First-principles data

the LaGaₓSc₁₋ₓO₃ (x = 0.25)/BaₓCa₁₋ₓSnO₃ (x = 0.5) interface (substrate: PrScO₃(001)) was studied in a dielectric-dependent hybrid + SOC, where its hole barrier from the first layer into the second equals 0.718 eV, its calculated first layer's gap equals 6.370 eV and its calculated second layer's gap equals 4.037 eV.